Formula; System; Theory; Remark; Result
Zn on Si's site near the interface of pseudomorphic Si0.75Ge0.25 on Si(001); 2.0 Å into the Si0.75Ge0.25 from interface 1, at a site bonded to 4 Si, Fermi level at the VBM of Si0.75Ge0.25, against hcp Zn and Si; HSE06; "one site in one model; a hybrid's energy for a metal is a doubtful reference; not checked against measurements"; "defect formation energy in charge state 0 2.32 eV; defect formation energy in charge state -1 2.37 eV; defect formation energy in charge state -2 2.76 eV"
SiH2I adsorbed on Si-terminated NbSi2(10-12) precovered with 16.9 Nb per nm²; 1.53 nm² cell; RPBE//rev-vdW-DF2; "the same calculation in rev-vdW-DF2 missed its lab check on clean surfaces; an adsorbed state may be short-lived; the layer has a lower arrangement that the search missed; the layer is metastable"; formation energy relative to SiH4(g), HI(g) and H2(g) -2.51 eV
CH3CHI adsorbed on the Rh(111) surface precovered with 9.9 × 10^14 F atoms/cm²; lateral cell area: 1.01 nm²; rev-vdW-DF2; "this method missed its lab check on clean surfaces; an adsorbed state may be short-lived"; formation energy relative to CH4(g), HI(g) and H2(g) 0.15 eV
F on O's site in amorphous Ga-Zn oxide (Ga:Zn = 5:1); mean over sites, Fermi level at the conduction band minimum, against ½F2 and ½O2; HSE06 (relaxed in HSE06); "a learned potential made the glass; not checked against measurements"; "formation energy in charge state +1 0.14 eV; formation energy in charge state -1 0.25 eV"
atomically adsorbed hydrogen on N(CH3)2-covered Al3Ti(110) (Al-terminated, initial N(CH3)2 coverage 3.6/nm²); lateral cell area: 1.4 nm²; rev-vdW-DF2; this method missed its lab check on clean surfaces; "E_form (ref. H2(g)) -0.39 eV; ΔΔE_ads vs. clean surface (positive = weaker binding) -0.24 eV"
interstitial H near the HfO2/Ga-terminated GaAs(001) interface; 0.7 Å into the amorphous HfO2 from interface 2, the lower cation-terminated (001) face of GaAs against HfO2, bonded to 1 O at charge +1, bonded to 1 O at charge -1, Fermi level at the VBM of GaAs, against H2 molecules; r2SCAN; "one site in one model; the H stays a proton, with its electrons on the stack's own atoms; not checked against measurements"; "defect formation energy in charge state 0 0.42 eV; defect formation energy in charge state -1 1.44 eV"
atomic C adsorbed on Al/Co-terminated CoAl(110) precovered with 3.3 I per nm²; 0.91 nm² cell; rev-vdW-DF2; this method missed its lab check on clean surfaces; "formation energy relative to CH4(g) and H2(g) 1.55 eV; ΔΔE_ads vs. clean surface (positive = weaker binding) 0.08 eV"
Al(iPr-amd)I adsorbed on Al-terminated NiAl(100); iPr-amd: N,N'-diisopropylacetamidinate; rev-vdW-DF2; "this method missed its lab check; some starts fell apart, so it may be short-lived"; formation energy w.r.t. Al(s) + CH4(g) + NH3(g) + HI(g) + H2(g) 2.10 eV
interstitial Si near the interface of SiO2 on Si3N4; 2.4 Å into the amorphous Si3N4 from interface 1, bonded to 2 N + 1 O + 1 Si at charge +2, bonded to 2 N + 1 Si at charge -2, Fermi level at the VBM of amorphous Si3N4, against Si; r2SCAN; "one site in one model; not checked against measurements"; defect formation energy in charge state +2 0.50 eV
Al/Ru-terminated RuAl(110) with adsorbed CHCCCC; -; optB88-vdW//rev-vdW-DF2; the same calculation in rev-vdW-DF2 missed its lab check; formation energy relative to CH4(g) and H2(g) 7.33 eV
O vacancy near the interface of ZrO2/SiO2 on Si(001); 1.0 Å into the amorphous ZrO2 from interface 3, the second interface of SiO2 with ZrO2, at a site bonded to 1 Si + 2 Zr, Fermi level at the VBM of Si, against O2 molecules; r2SCAN; "one site in one model; not checked against measurements"; defect formation energy in charge state 0 6.10 eV
near-interface H interstitial in HfO2/Si(001); 0.7 Å into the amorphous HfO2 from interface 1, the upper (001) face of Si against HfO2, bonded to 1 O at charge +1, bonded to 1 Hf + 1 Si at charge -1, Fermi level at the VBM of Si, against H2 molecules; HSE06; "one site in one model; its depth differs with its charge; not checked against measurements"; defect formation energy in charge state +1 -0.96 eV
interstitial O near the interface of Al2O3 on Ga-terminated GaAs(001); 1.0 Å into the amorphous Al2O3 from interface 2, the lower cation-terminated (001) face of GaAs against Al2O3, bonded to 1 Al + 2 Ga at charge +2, bonded to 1 Al + 2 Ga at charge -2, Fermi level at the VBM of GaAs, against O2 molecules; HSE06; "one site in one model; the defect moves or rebonds away from this site; not checked against measurements"; defect formation energy in charge state -2 0.26 eV
AlCl2 adsorbed on Al/Cu-terminated η2-CuAl (001) (b < c < a axis convention); -; rev-vdW-DF2; this method missed its lab check; E_f [reference phases: Al(s), HCl(g), H2(g)] -3.29 eV
cyclo[CCHCHCHCH] adsorbed on Si-terminated MnP-type RhSi(011) (axes b < a < c) precovered with 15.2 Si per nm²; lateral cell area: 1.58 nm²; r2SCAN+rVV10//rev-vdW-DF2; the same calculation in rev-vdW-DF2 missed its lab check on clean surfaces; "formation energy relative to CH4(g) and H2(g) 5.82 eV; ΔΔE_ads vs. clean surface (positive = weaker binding) -0.39 eV"
O interstitial near the Al2SiO5/GaN(0001) interface; 1.3 Å into the amorphous Al2SiO5 from interface 2, the N face, (000-1), of GaN against Al2SiO5, bonded to 2 Al + 1 Si at charge +2, bonded to 3 Al at charge -2, Fermi level at the VBM of GaN, against O2 molecules; r2SCAN; "one site in one model; the defect moves or rebonds away from this site; not checked against measurements"; "defect formation energy in charge state +1 -0.07 eV; defect formation energy in charge state 0 -0.31 eV"
N occupying the oxygen site in amorphous 1:4:1 In-Ga-Zn oxide; O site, pre-defect bonds to Ga of 1.85/1.91/2.01 Å, E_F = E_C, vs. ½N2 and ½O2; HSE06 (relaxed in HSE06); "a learned potential made the glass; not checked against measurements, and a related check on crystals missed; one site in one model; includes a lasting rearrangement of the glass"; formation energy in charge state -1 3.16 eV
N_O defect near the interface between amorphous Al2O3 and the amorphous InGaZnO4 beneath it; 2.6 Å into the amorphous Al2O3 from interface 2, at a site bonded to 2 Al, Fermi level at the VBM of amorphous InGaZnO4, against N2 molecules and O2 molecules; r2SCAN; "one site in one model; not converged with the cell's size; its depth differs with its charge; not checked against measurements"; defect formation energy in charge state +2 3.87 eV
interstitial O near the interface of SiO2 on Si0.5Ge0.5(001) strained to Si; 1.0 Å into the Si0.5Ge0.5 from interface 2, bonded to 2 Si at charge 0, Fermi level at the VBM of Si0.5Ge0.5, against O2 molecules; HSE06; "one site in one model; not converged with the cell's size; not checked against measurements"; defect formation energy in charge state 0 -3.74 eV
H interstitial (H_i) near the interface, nitrided SiO2 on 4H-SiC polar faces; 0.2 Å into the amorphous SiO2 from interface 2, the C face, (000-1), of 4H-SiC against nitrided SiO2, bonded to 1 N at charge +1, bonded to 1 C at charge -1, Fermi level at the VBM of 4H-SiC, against H2 molecules; HSE06; "one site in one model; not checked against measurements"; defect formation energy in charge state +1 -1.64 eV
chlorine incorporated in place of oxygen in an amorphous In-Ga-O network (In-to-Ga ratio of 1 to 5); site mean, E_F set to the CBM, μ values = ½E(Cl2) and ½E(O2); r2SCAN; "a learned potential made the glass; not checked against measurements; some of its traps are shallow in r2SCAN, and may ionise in a larger cell"; formation energy in charge state -1 3.61 eV
oxygen vacancy (V_O) close to the interface between amorphous La2O3 and amorphous HfO2; 2.3 Å into the amorphous La2O3 from interface 1, site bonded to 4 La, E_F at the VBM of amorphous La2O3, vs. O2 molecules; HSE06; "one site in one model; not checked against measurements"; "defect formation energy in charge state 0 5.90 eV; defect formation energy in charge state -1 9.97 eV"
O vacancy near the interface of HfO2/SiO2 on Si(001) (model 2); 4.6 Å into the amorphous HfO2 from interface 3, the second interface of SiO2 with HfO2, at a site bonded to 3 Hf, Fermi level at the VBM of Si, against O2 molecules; r2SCAN; "one site in one model; a lower structure may be missing; not checked against measurements"; defect formation energy in charge state +2 4.69 eV
Ni(PF3) on Ni-terminated δ-Ni2Si(100) (b < a < c setting) with 8.6 SiCl nm⁻² preadsorbed; lateral cell area: 1.05 nm²; rev-vdW-DF2; "this method missed its lab check on clean surfaces; the layer rearranges into a higher form than its reference, and a lower one may exist; the layer has a lower arrangement that the search missed"; "energy of formation from Ni(s), HF(g), PH3(g) and H2(g) -1.59 eV; ΔΔE_ads vs. clean surface (positive = weaker binding) 1.39 eV"